Crystal	System	Theory	Remark	Result
gaseous EtCOOH	name: propionic acid	ωB97X-D3(BJ)	-	zero-point energy 2.485 eV
gaseous Sn(NEtMe)3⁻	singlet, anion of: tris(ethylmethylamido)tin	ωB97X-D3(BJ)	-	zero-point energy 8.937 eV
gaseous Co(OMe)⁺	quartet, cation of: methoxocobalt	ωB97X-D3(BJ)	-	zero-point energy 1.115 eV; lowest harmonic wavenumber 93 cm-1; highest harmonic wavenumber 3150 cm-1
gaseous HfCl⁺	singlet, cation of: hafnium monochloride	ωB97X-D3(BJ)	-	zero-point energy 0.029 eV; harmonic wavenumber 467 cm-1
gaseous AlOF⁺	doublet, cation of: fluorooxoaluminium	ωB97X-D3(BJ)	-	zero-point energy 0.136 eV
gaseous Hf(NEt2)3⁻	singlet, anion of: tris(diethylamido)hafnium	ωB97X-D3(BJ)	more diffuse functions might bind the anion more	zero-point energy 11.278 eV
gaseous AsCl2(NCO)⁻	doublet, anion of: dichloro(isocyanato)arsine	ωB97X-D3(BJ)	-	zero-point energy 0.405 eV; lowest harmonic wavenumber 43 cm-1; highest harmonic wavenumber 2315 cm-1
gaseous BMe(NEtMe)⁺	singlet, cation of: (ethylmethylamido)(methyl)boron	ωB97X-D3(BJ)	-	zero-point energy 4.138 eV
gaseous ZnMe2(SMe2)	name: (dimethyl sulfide)dimethylzinc	ωB97X-D3(BJ)	-	zero-point energy 4.041 eV
gaseous SiHFClBr	name: bromochlorofluorosilane	ωB97X-D3(BJ)	-	zero-point energy 0.411 eV; lowest harmonic wavenumber 153 cm-1; highest harmonic wavenumber 2345 cm-1
gaseous n-C6H14⁺	doublet, cation of: hexane	ωB97X-D3(BJ)	-	zero-point energy 5.052 eV
gaseous Si(OH)3(OEt)⁺	doublet, cation of: ethoxytrihydroxysilane	ωB97X-D3(BJ)	-	zero-point energy 3.057 eV
gaseous Ir(C5Me5)(cod)⁺	doublet, cation of: (1,5-cyclooctadiene)(pentamethylcyclopentadienyl)iridium	ωB97X-D3(BJ)	-	zero-point energy 11.159 eV
gaseous Al(SiMe3)Cl2⁺	doublet, cation of: dichloro(trimethylsilyl)aluminium	ωB97X-D3(BJ)	-	zero-point energy 3.124 eV
gaseous AlH2(nPr)⁺	doublet, cation of: dihydrido(propyl)aluminium	ωB97X-D3(BJ)	-	zero-point energy 2.863 eV
gaseous HfCl4(AsH3)⁺	doublet, cation of: (arsine)tetrachlorohafnium	ωB97X-D3(BJ)	-	zero-point energy 0.812 eV
gaseous FeF2	name: iron difluoride	ωB97X-D3(BJ)	-	zero-point energy 0.101 eV
gaseous PBr3⁻	doublet, anion of: phosphorus tribromide	ωB97X-D3(BJ)	-	zero-point energy 0.064 eV
gaseous NHF2	name: difluoroamine	ωB97X-D3(BJ)	-	zero-point energy 0.544 eV
gaseous LaCl2(NMe2)⁻	doublet, anion of: dichloro(dimethylamido)lanthanum	ωB97X-D3(BJ)	-	zero-point energy 2.232 eV
gaseous ZnMe(CH2tBu)⁺	doublet, cation of: methyl(neopentyl)zinc	ωB97X-D3(BJ)	-	zero-point energy 4.986 eV
gaseous AlF2Br⁺	doublet, cation of: bromodifluoroaluminium	ωB97X-D3(BJ)	-	zero-point energy 0.165 eV
gaseous IrO2H⁺	doublet, cation of: hydridodioxoiridium	ωB97X-D3(BJ)	-	zero-point energy 0.364 eV
gaseous [ZnCl2]2	name: zinc dichloride dimer	ωB97X-D3(BJ)	-	zero-point energy 0.156 eV; lowest harmonic wavenumber 26 cm-1; highest harmonic wavenumber 450 cm-1